Ca on Hf's site next to W on Hf's site in monoclinic HfO2 (P21/c) was studied in r2SCAN (remark: the host may rearrange around Ca_Hf–W_Hf(+2)), where its metastable transition level above valence band (+2/+1) equals -0.07 eV.